BiTeI, nanosheet, in-plane strain: +1.5%, biaxial by HSE06@PBE (remark: doubtful) -> valence band maximum below the vacuum level 6.1 eV
MnCuB8 (C2/m), at 6 GPa by PET-OMat-S (machine-learned potential) -> atomic volume 8 A^3/atom